Simulation summary

According to r2SCAN on HSE06 geometries, a complex of a N-for-O substitution and a Mg vacancy in rock-salt MgO (charge +1, spin 1, about Cs symmetry, nucleus: Mg with 6 O at 2.03 to 2.26 Å, 2.81 Å from the atom with the most spin, mean of 2 alike) has an e²qQ/h for ²⁵Mg of 6.55 MHz and a spin density integrated over the atom's Voronoi cell of 0.006 electrons.